Formula  Symmetry  Theory  Result
La2YRhO6  C2/c  r²SCAN+rVV10  calculated least direct gap 2.22 eV
Ca5Nb3O12  P21/c  r²SCAN  calculated least direct gap 0.54 eV; calculated band gap with spin-orbit coupling 0.49 eV
CsLiMgH4  I4/mmm  r²SCAN  calculated least direct gap 3.49 eV
ordered Bi2Te0.5S2.5  P21/m  r²SCAN+rVV10  calculated least direct gap 1.10 eV
K4Sr8Nb5V7O36  I-4m2  r²SCAN  calculated least direct gap 0.29 eV; calculated band gap with spin-orbit coupling 0.17 eV
Zr2SiSe6  P21/c  r²SCAN+rVV10  calculated least direct gap 0.65 eV
Sb2SiS5  P21/c  r²SCAN+rVV10  calculated least direct gap 2.28 eV
Au2Ga2SiO4  P-4  r²SCAN  calculated least direct gap 0.84 eV